{"compound": "TiIrRhIn", "space_group": "#119", "system": "point defect Mg(In), substituted fraction x = 1/8", "method": "r²SCAN", "electronic density of states near the Fermi level (within about 0.4 eV) [states/eV per atom]": 0.299}
{"compound": "SrZnIn2Sn", "space_group": "I4mm", "system": "(100) surface, 7.1 Å film", "method": "HSE12s", "work function φ [eV]": 3.8}
{"compound": "Al2O3(010) surface", "space_group": "#15", "system": "11.5 Å thick", "method": "HSEsol", "calculated smallest valence-to-conduction band gap at the same k-point [eV]": 5.280, "expt.": "bulk Al2O3 (α (sapphire), R-3c): band gap 8.8 eV"}
{"compound": "BiGaO3", "space_group": "#62", "method": "r2SCAN+D3(BJ)", "calculated electronic band gap [eV]": 3.4}
{"compound": "InGa3Sb4", "space_group": "P3m1", "system": "neutral Sb vacancy (site 4 of 4), 32-atom cell, from the pure elements", "method": "PBEsol", "remark": "doubtful", "ΔE_f [eV]": 1.7}
{"compound": "AgPtAu2Al4", "space_group": "#4", "method": "PET-OMat-S (machine-learned potential)", "volume [Å³ per atom]": 17}
{"compound": "YFePdSi2(100) surface", "space_group": "#119", "system": "7.9 Å thick", "method": "r²SCAN", "remark": "doubtful", "work function φ [eV]": 4.2}
{"compound": "LuAg4(101) surface", "space_group": "#87", "system": "10.5 Å thick", "method": "vdW-DF", "remark": "doubtful: it includes the strain energy of another functional's geometry", "E_surf [J/m²]": 1.2}